Simulation summary

PBE+U gives monoclinic Fe2SiO4F in C2/c, monoclinic an altermagnetic (AM) stabilisation energy ΔE = min(E_non-AM) − min(EAM) of 24.5 meV per magnetic atom, an average altermagnetic spin splitting of 0.146 eV and a maximum altermagnetic splitting ΔE_max of 0.59 eV.

PBE+U gives tetragonal MnSnF4 in I4_1md, tetragonal an altermagnetic (AM) stabilisation energy ΔE = min(E_non-AM) − min(EAM) of 3.2 meV per magnetic atom, an average altermagnetic spin splitting of 0.056 eV and a maximum altermagnetic splitting ΔE_max of 0.20 eV.

DFT (r2SCAN) predicts that tetragonal FeO (iron(II) oxide) in P4_2/mmc, tetragonal has an altermagnetic (AM) stabilisation energy ΔE = min(E_non-AM) − min(EAM) of 45.0 meV per magnetic atom, an average altermagnetic spin splitting of 0.507 eV, a maximum altermagnetic splitting ΔE_max of 1.50 eV and a current spin polarization along the optimal direction of 69 %.

r2SCAN+U gives tetragonal MnW2O4 in I4_1/amd, tetragonal an altermagnetic (AM) stabilisation energy ΔE = min(E_non-AM) − min(EAM) of 110.2 meV per magnetic atom, an average altermagnetic spin splitting of 0.070 eV and a maximum altermagnetic splitting ΔE_max of 0.57 eV.

PBE+U gives orthorhombic NaFe2OF5 in Imm2, orthorhombic an altermagnetic (AM) stabilisation energy ΔE = min(E_non-AM) − min(EAM) of 50.4 meV per magnetic atom, an average altermagnetic spin splitting of 0.053 eV and a maximum altermagnetic splitting ΔE_max of 0.31 eV.

DFT (r2SCAN) predicts that tetragonal Sr2Mn2NiSb4 in P4mm, tetragonal has an altermagnetic (AM) stabilisation energy ΔE = min(E_non-AM) − min(EAM) of 2.8 meV per magnetic atom, an average altermagnetic spin splitting of 0.029 eV, a maximum altermagnetic splitting ΔE_max of 0.26 eV and a current spin polarization along the optimal direction of 22 %.

r2SCAN+U gives hexagonal RbCrO2 in P6_3/mmc, hexagonal an altermagnetic (AM) stabilisation energy ΔE = min(E_non-AM) − min(EAM) of 0.2 meV per magnetic atom, an average altermagnetic spin splitting of 0.000 eV and a maximum altermagnetic splitting ΔE_max of 0.01 eV.

DFT (r2SCAN) gives orthorhombic Co(OH)F (cobalt hydroxide fluoride) in Pmn2_1, orthorhombic an altermagnetic (AM) stabilisation energy ΔE = min(E_non-AM) − min(EAM) of 8.5 meV per magnetic atom, an average altermagnetic spin splitting of 0.021 eV and a maximum altermagnetic splitting ΔE_max of 0.19 eV.